Compound; System; Theory; Magnitude of the imaginary wavenumber [cm-1]; Total Hirshfeld charge of the reactant 1 fragment [e]
gas-phase protonolysis TS for AlH(CH₃)₂ + HBr → AlH(CH₃)Br + CH₄; on the singlet potential energy surface; ωB97X-D3(BJ); 555; -0.06